Computed values

With r²SCAN, we obtain for NbB4 (#71) a DOS within ~0.2 eV of EF of 0.291 states/eV per atom. Calculations on TcCuF6 (#148) (+1.5% biaxial strain parallel to (0001), zero out-of-plane strain) with r²SCAN (remark: doubtful: the average over energy may be far from the value at the Fermi level itself, and can even change the other way) yield a DOS within ~0.2 eV of EF of 1.534 states/eV per atom. With LDA+SOC, we obtain for Ga2AlN2As (#156) (constrained to the Ga2AlN2P lattice) a DOS within ~0.2 eV of EF of 0.152 states/eV per atom. With HSE, we obtain for La2Pd2Sn (#127) a DOS within ~0.2 eV of EF of 0.442 states/eV per atom. With HSE, we obtain for alpha-yttrium dicarbide (uniaxial strain ε = +1% along [110]) a DOS within ~0.2 eV of EF of 0.218 states/eV per atom, a mean Fermi speed of 10.60 10⁵ m/s, a total energy per atom referenced to zero strain of 0.883 meV atom⁻¹ and a uniaxial tensile stress (negative in compression) of 2.028 GPa. With r²SCAN+rVV10, we obtain for TaAu (#67) a DOS within ~0.2 eV of EF of 0.669 states/eV per atom and a mean Fermi speed of 5.050 10⁵ m/s. Calculations on Au7Cu (#69) with HSE12 yield a DOS within ~0.2 eV of EF of 0.222 states/eV per atom. With GGA-PBEsol, we obtain for La2TbAg (#123) a DOS within ~0.2 eV of EF of 2.683 states/eV per atom, a mean Fermi speed of 1.325 10⁵ m/s, a spin polarization near the Fermi level of -53.01 %, a highest spin moment of any atom of 6.098 μ_B and a relative total energy (I4/mmm phase taken as zero) of 21.70 meV atom⁻¹.